DFT results

amorphous Al2O3 surface bearing 7.2 OH groups per nm², H2 adsorbed on a full inhibitor layer of isopropanol (bound by iPrOH + OH* → C3H7O* + H2O; 3.6 per nm²), A = 1.11 nm², P = 10 Pa | transition-state theory on optB88-vdW//r2SCAN+rVV10 (remark: r2SCAN+rVV10 missed its lab check on layers' densities and losses; one patch of a glass that a learned potential made; the slab has a lower form) | log10 of the equilibrium fractional coverage by the intact molecule at 250 °C, ignoring reactions -8.5
Cl-adsorbed Mo(100) (θ = 5.1 Cl/nm², initially adsorbate-free surface), reaction 1/2 Cl2(g) → Cl(surface), periodic surface cell, 0.79 nm² in area | r2SCAN+rVV10 (remark: this method missed its lab check; a rebuilt layer, which a real surface needn't reach; r2SCAN+rVV10's magnetism here may be an artefact) | mean reaction energy between zero coverage and this coverage -3.47 eV | average reaction energy from 2.5 per nm² to this coverage -3.45 eV
ionization equilibrium C6H6O ⇌ H⁺ + C6H5O⁻ (aqueous), ligand, in any protonation state: phenolate | r2SCAN-D4/SMD//B3LYP-D4 with 12 explicit outer waters (remark: the method's mean absolute error on like measurements is 2.0 log units) | −log₁₀ K_a (T = 25 °C) 6.1
amorphous indium gallium zinc oxide with an atomic ratio of In:Ga:Zn = 1:3:2, O atom (bonded to 2 Ga and 1 Zn; 3.98 Å from the defect) at an O vacancy holding two H (charge +2; as one H on metal and a hydroxyl; the missing O was bonded to 2 In, 1 Ga and 1 Zn; nearest metals Ga at 1.7 Å, In at 2.2 Å, Zn at 2.6 Å, In at 2.7 Å and Ga at 3.7 Å) | LAK on r2SCAN geometries (remark: such values missed their lab check; a learned potential made the glass) | ¹⁷O quadrupole coupling constant (C_Q) 4.25 MHz
initially bare, fully dehydroxylated (siloxane-bridged) α-quartz SiO2(0001) after loss of 0.7 O/nm² and uptake of 2 Cl per O lost, periodic surface cell, 1.44 nm² in area | HSE06//r2SCAN+rVV10 | valence band maximum of the slab's upper half relative to vacuum -9.01 eV | E_LUMO − E_vac for the upper half of the slab -1.35 eV
alpha-germanium telluride (R3m), Nb_Ge defect, Δμ_i = 0 for all elements, relative to the elemental phases | r2SCAN+rVV10 with HSE06 band edges (remark: not checked against measurements) | midgap formation energy 0.28 eV | favoured charge state with the Fermi energy at the middle of the band gap 0.00 e
Co at the symmetric tilt GB in hcp Ru with boundary plane (10-13) and tilt axis [1-210], substitutional solute on the Ru site, 2.25 atoms nm⁻² | LDA + Landauer transport (remark: the same calculation in r2SCAN missed its lab check on pure metals' clean boundaries; the functionals differ widely on the added resistance; what a magnetic solute adds depends strongly on the functional; the functionals differ on the solute's moment; may not be converged; its magnetic state is unsure) | spin-up areal resistance 0.662 fΩ m² | spin-down areal resistance 0.662 fΩ m²
bare Si(100), with buckled dimers (p(2×2)), C atom (bonded to H and 2 C; one of 2 alike) of intact adsorbed benzotriazole, coverage 0.85 per nm² | PBEsol ΔSCF on r2SCAN+rVV10 geometries (remark: its lab check passed, but had no case like this; less sure, as electrons probably drifted into a level that the hole pulls down) | E_B(C 1s) (adsorbate-free surface E_vac = 0, calibrated to one experimental line) 290.13 eV
monoclinic HfO2 (P21/c), interstitial Cr, with the pure elements as reservoirs | rev-vdW-DF2 with HSE06 band edges (remark: a lower state may be missing; not checked against measurements) | midgap formation energy 2.10 eV | favoured charge state with the Fermi energy at the middle of the band gap 2 e
clean CoSi2(111) with the surface stacking sequence Si/Co/Si, surface Co atom (bonded to 7 Si, and to Cl and Mo of the adsorbate; 0.4 Å below the adsorbate-free surface's top heavy atom) beside reacted MoCl5 (split into Cl3Mo (on Co and Si), Cl (on Co and Si) and Cl (on Si)), 0.91 nm⁻² coverage | RPBE ΔSCF on r2SCAN+rVV10 geometries (remark: its lab check passed, but had no case like this; other products may be lower) | binding energy offset of the cobalt 2p3/2 photoemission peak from the substrate's own peak -0.17 eV
Co-substituted Σ5 (310)[001] STGB (Ru site) of CsCl-type RuAl, boundary loaded with 1.18 solute atoms per nm² | PBEsol | Co impurity moment 1.39 Bohr magnetons
hydrolytic cleavage of the silicon–oxygen bond of the SiO2 model compound Si(OSiH3)2(OCH3)-OSiH3 by H2O in an aqueous medium, +3 explicit H2O, pure H2O, associative | r2SCAN-D4/SMD//B3LYP-D4 (remark: this method missed its lab check) | ΔG‡ at 25 °C (maximum rise in G from the reactants or any prior minimum) 72.7 kJ mol⁻¹ | log10(k_Eyring/s⁻¹) per bond at 25 °C in pure water 0.1
dissociative electron attachment to gas-phase CF3NO forming NO⁻ and CF3, parent molecule: trifluoronitrosomethane | r2SCAN-D4//ωB97X-D3(BJ) (remark: not checked against measurements) | thermochemical reaction threshold ΔE(0 K) 1.19 eV
AlN(10-10), with one NH2 on each top Al and one H on each top N, etch step *Al + *NH2 + HF(g) + HF(g) → *Al-F + HF(g) + NH3(g) (HF turning NH2 into NH3, with a second HF as the proton's relay), 0.93 nm² cell | r2SCAN+rVV10 | post-reaction outward dipole of the simulation cell minus that of the pre-reaction surface (any gas-phase product excluded) -0.15 e Å
m-HfO2(-111) fluorinated to 18.3 F per nm², reaction Hf(NMe2)2* + F* + Ga(NMe2)3(g) → Hf(NMe2)3* + GaF(NMe2)2(g) at a top Hf atom (originally bonded to already come out onto the surface, 6.3 Å from its site, and has 6 F), 1.31 nm² cell of a rebuilt version of the surface | rev-vdW-DF2//r2SCAN+rVV10 (remark: not checked against measurements; the surface has many rebuilt forms, and lower ones may exist; the surface is metastable, as it has a lower form) | ligand uptake energy (negative = exothermic) 0.30 eV
O vacancy near the amorphous Al2O3/amorphous In3GaZn2O8 interface, 1.4 Å into the amorphous Al2O3 from interface 2, total charge +2, reaction: H in the O vacancy + H on a nearby anion → the vacancy + H2 | HISS (remark: one path at one site in one model; the reactants have a lower arrangement; the products have a lower arrangement; not checked against measurements) | energy change of the reaction (products minus reactants) 0.83 eV